First-principles data

Q: What does MACE-MPA-0 (machine-learned potential) give for the (100) AsIn<sub>3</sub>P<sub>2</sub> surface [Pmn2<sub>1</sub>, #31] (film 10.5 angstroms in thickness)?
A: The surface energy is 0.53 J/m2.

Task: estimate the r2SCAN+SOC result for the (110) TeTi<sub>2</sub> surface [I4/mmm, #139] (film 12.3 angstroms in thickness) (remark: doubtful: it includes the strain energy of another functional's geometry).
Answer: surface energy 1.10 J/m2

Q: What does DFT (PBEsol) give for the (11-20) surface of V4W [R-3m] (8.5 Å film)?
A: The surface energy is 2.85 J/m2.

Q: What does HSE06 hybrid DFT give for the (100) As<sub>2</sub>O<sub>8</sub>SiSr surface [C2/m, #12] (film 3.9 angstroms in thickness) (remark: doubtful: it includes the strain energy of another functional's geometry)?
A: The surface energy is 2.01 J/m2.

Q: What does r2SCAN meta-GGA give for the (10-10) surface of NaIrS2 [P-3m1] (12.6 Å film)?
A: The surface energy is 0.92 J/m2.

Task: estimate the DFT (PBEsol) result for the (010) In<sub>3</sub>S<sub>2</sub>Se<sub>2</sub> surface [C2/m, #12] (film 5.8 angstroms in thickness).
Answer: surface energy 0.52 J/m2

Q: What does PET-OMat-S (machine-learned potential) give for the (010) CuLa<sub>2</sub>Pd surface [Amm2, #38] (film 7.9 angstroms in thickness)?
A: The surface energy is 0.85 J/m2.

Task: estimate the DFT-LDA result for the (11-20) surface of Ca4MgTe5 [R-3m] (6.6 Å film) (remark: doubtful: it includes the strain energy of another functional's geometry).
Answer: surface energy 0.78 J/m2

Q: What does CHGNet 0.3.0 (machine-learned potential) give for the (110) AuNb<sub>2</sub>V surface [P4/mmm, #123] (film 6.8 angstroms in thickness)?
A: The surface energy is 1.39 J/m2.

Task: estimate the PET-OMat-S (machine-learned potential) result for the (100) O<sub>3</sub>SZn<sub>4</sub> surface [I-42m, #121] (film 7.2 angstroms in thickness).
Answer: surface energy 1.40 J/m2

Q: What does r2SCAN meta-GGA give for the (101) La<sub>5</sub>PtZn<sub>4</sub> surface [P4/mmm, #123] (film 14.5 angstroms in thickness) (remark: doubtful: the cell, or its vacuum, may be too small for this result)?
A: The surface energy is 0.93 J/m2.

Task: estimate the HSEsol result for the (11-20) MAX-phase CGeV<sub>2</sub> surface (film 5.9 angstroms in thickness) (remark: doubtful: it includes the strain energy of another functional's geometry).
Answer: surface energy 2.85 J/m2

Task: estimate the HSE06 hybrid DFT result for the (101) surface of ZrTa2Si2 [P4/mbm] (9.3 Å film) (remark: doubtful: it includes the strain energy of another functional's geometry).
Answer: surface energy 2.81 J/m2

Q: What does DFT (PBEsol) give for the (10-10) C14 Fe<sub>2</sub>Hf surface (film 4.2 angstroms in thickness)?
A: The surface energy is 2.77 J/m2.

Task: estimate the HSE06 hybrid DFT result for the (10-10) PdPt<sub>2</sub>Zn<sub>3</sub>Zr<sub>3</sub> surface [P-62m, #189] (film 12.4 angstroms in thickness) (remark: doubtful: it includes the strain energy of another functional's geometry).
Answer: surface energy 2.09 J/m2

Task: estimate the HSE06 hybrid DFT result for the (10-10) B<sub>6</sub>HfSc<sub>2</sub> surface [P6/mmm, #191] (film 4.7 angstroms in thickness) (remark: doubtful: it includes the strain energy of another functional's geometry).
Answer: surface energy 3.21 J/m2